Computed values

Crystal & Space group & Theory & Remark & Result & experiment \\
\hline
Cu3ClI2 & Imm2 & PBEsol & - & orientationally averaged effective hole mass (harmonic average) 0.469 mₑ; GH 14.23 GPa; VRH Young's modulus 39.05 GPa; Poisson's ratio from the Hill-averaged bulk and shear moduli 0.372; polycrystalline longitudinal elastic wave velocity vl 3.538 km s⁻¹ & - \\
Mg2PN3 & Cmce & PBEsol & doubtful & orientationally averaged effective hole mass (harmonic average) 0.916 mₑ & - \\
LiGaSTe & Cc & HSE06 & doubtful & orientationally averaged effective hole mass (harmonic average) 0.550 mₑ & - \\
9R-zinc monosulfide & - & r2SCAN+rVV10 & - & orientationally averaged effective hole mass (harmonic average) 0.434 mₑ & ZnS (phase not stated): hole mass 0.59 m_e \\